Computed values

Ru4CoAl5 in P4/mmm; PET-OMat-S (machine-learned potential); Voigt–Reuss–Hill shear modulus: 97.64 GPa; Young's modulus (Voigt–Reuss–Hill average): 249.9 GPa; second-order elastic constant C11: 278.3 GPa; second-order elastic constant C12: 138.8 GPa; second-order elastic constant C13: 143.7 GPa; second-order elastic constant C33: 291.2 GPa